Computed values

[RPBE//rev-vdW-DF2] reaction of adsorbed Ti(CH₃)Cl₃ with adsorbed H to form adsorbed TiCl₃ and adsorbed CH₄ on the Si-terminated (111) surface of TiSi₂ in the C54 structure (remark: this method puts whole depositions too far uphill): reaction energy (each species adsorbed separately) = -0.81 eV
[DFT-LDA] antipolar orthorhombic (Pbca) Hf0.5Zr0.5O2 with Ga on 3.12% of the cation sites and F on 1.56% of the anion sites, stress-free, one quasi-random Zr16Hf15GaO63F cell (remark: not checked against measurements): energy relative to the polar Pca21 phase = -12.3 meV per formula unit
[ωB97X-D3(BJ)] gaseous CF3OO, name: trifluoromethylperoxyl radical: zero-point energy = 0.563 eV, lowest harmonic wavenumber = 119 cm-1, highest harmonic wavenumber = 1330 cm-1
[LAK on r²SCAN geometries] InGaZnO₄ (amorphous, low density, 5.24 g/cm³), Ga atom (bonded to 4 O; 3.17 Å from the defect) at an O vacancy holding one H (charge +1; as H on metal; the missing O was bonded to 2 In and 1 Zn; nearest metals In at 2.0 Å, In at 2.1 Å, Zn at 2.2 Å, Zn at 3.1 Å and Ga at 3.2 Å) (remark: such values missed their lab check; a learned potential made the glass): quadrupole coupling C_Q of ⁷¹Ga = 22.3 MHz
[r2SCAN meta-GGA] amorphous In-Zn oxide (In:Zn = 1:1), O atom (bonded to 2 In and 2 Zn; 3.92 Å from the defect) at interstitial H (charge +1; as a hydroxyl; nearest metals In at 2.5 Å, In at 2.6 Å, In at 2.9 Å, In at 3.2 Å and Zn at 3.2 Å) (remark: such values missed their lab check; a learned potential made the glass; includes a lasting rearrangement of the glass): quadrupole coupling C_Q of ¹⁷O = 1.66 MHz, field-gradient asymmetry η = 0.45
[rev-vdW-DF2] BH adsorbed on the Rh(111) surface precovered with 13.9 × 10^14 F atoms/cm², A = 1.01 nm² (remark: an adsorbed state may be short-lived): net Bader charge on the adsorbate = 0.47 e, work function change on adsorption = -0.35 eV, highest harmonic wavenumber of the adsorbate = 2615 cm-1
[ωB97X-D3(BJ)] gaseous Hf(OiPr), name: isopropoxohafnium: Hf-O distance = 1.873 Å
[binary-encounter-Bethe (BEB) theory on Hartree-Fock orbitals with an ωB97M-V threshold] gaseous V(OH)2, name: dihydroxovanadium (remark: not checked against measurements; Hartree-Fock's electronic state may differ from DFT's): total electron-impact ionization cross section at 50 eV = 6.36 Å², total electron-impact ionization cross section at 70 eV = 7.03 Å², total electron-impact ionization cross section at 100 eV = 7.20 Å², total electron-impact ionization cross section at 200 eV = 6.24 Å², total electron-impact ionization cross section at 500 eV = 3.95 Å², total electron-impact ionization cross section at 1000 eV = 2.48 Å²
[ωB97X-D3(BJ)] transition state of the gas-phase reaction HfCp2Cl2 + SiH3NHSiH3 → Hf(N(SiH3)2)CpCl2 + CpH, singlet path; second reactant: a molecular model of an imide bridge; surface modeled: silicon nitride: Hf-C distance (breaking bond) = 2.65 Å, Hf-C Mayer bond order (breaking bond) = 0.64, H-N distance (breaking bond) = 1.43 Å, H-N Mayer bond order (breaking bond) = 0.25, Hf-N distance (forming bond) = 2.18 Å, Hf-N Mayer bond order (forming bond) = 0.67
[RPBE//rev-vdW-DF2] dissociation of CH₂CH* into CH₂C* and H* on Si-terminated hexagonal MoSi₂(101̄1): activation barrier from the adsorbed reactant = 1.11 eV
[HSE06 hybrid DFT] β-Si₃N₄ (space group P6₃/m), C_Si–P_Si, charge 0, spin 1/2, about C1 symmetry, nucleus: C with 3 N at 1.44 to 1.46 Å, part of the defect and with the most spin: principal ¹³C hyperfine value (smallest in size) = 96.2 MHz, principal ¹³C hyperfine value (middle in size) = 96.8 MHz, principal ¹³C hyperfine value (largest in size) = 332 MHz, core-polarization part of the isotropic ¹³C hyperfine coupling = -94.8 MHz
[transition-state theory on r²SCAN+rVV10] 2×1-reconstructed clean Si(001), reaction SnH4(g) → SnH3* + H* (dissociative adsorption) at neighbouring atoms of two dimers in one row (bare Ge and bare Ge), surface supercell of 2.36 nm² (remark: this method missed its lab check on barriers; a barrierless path may exist; a state with two lone dangling bonds may have a lower, spin-polarized form): log10 of the rate constant of crossing the barrier in s⁻¹ (from the adsorbed state, 1000 °C) = 11.2
[rev-vdW-DF2//r²SCAN+rVV10] Si(100)-(2×1) slab fully Cl-capped at the dimers, one Cl per dimer atom, etch step (*Ge)2(*SiCl)SiCl + HCl(g) → (*Ge)2SiCl2 + *SiHCl (HCl breaking the Si-Si dimer bond; Ge in place of two of the site's Si neighbours), cell area 1.18 nm² (remark: not checked against measurements): adsorption energy before reaction (negative if bound) = -0.14 eV, reaction energy (from the separated reactants to the product) = -0.07 eV
[HISS] C on Si's site with added H near the interface of HfO2/SiO2 on Si0.75Ge0.25(001) strained to Si, 3.1 Å into the Si0.75Ge0.25 from interface 1, the upper (001) face of Si0.75Ge0.25 against SiO2 (remark: one site in one model; shallow levels aren't counted): stable charge with the Fermi level at the VBM of Si0.75Ge0.25 = 0.00 e, stable charge with the Fermi level at the CBM of Si0.75Ge0.25 = -1 e
[rev-vdW-DF2//r²SCAN+rVV10] α-cristobalite SiO2(101) with 4.9 single silanols per nm², reaction O-AlMe(OiPr)* + O3 → O-Al(OiPr)(OOOMe)* (oxidant's insertion; following O-H* + AlMe2(OiPr) → O-AlMe(OiPr)* + CH4; the grafted Al is bonded to one O and one OH of the surface), 1.63 nm² cell (remark: not checked against measurements; a barrierless path may exist; a lower path may exist; one determinant describes ozone poorly): activation barrier (from the adsorbed state) = 0.05 eV, transition-state energy (relative to the separated reactants) = -0.18 eV, reverse barrier = 3.01 eV, overall barrier (largest rise from any state to a later one) = 0.05 eV
[r²SCAN+rVV10] porous organosilicate glass (SiCOH) with two methyl groups to three Si (modelled as Si27C18O45H54), one Ar atom, at one cell's lowest site, centred 2.91 Å from the nearest atom of the undisturbed glass, closest contact Ar to H 3.00 Å, at rest (remark: the glass is a bond-switching model): Bader charge of Ar = 0.00 e, largest displacement of an atom of the glass = 0.12 Å, strain energy of the glass = 0.00 eV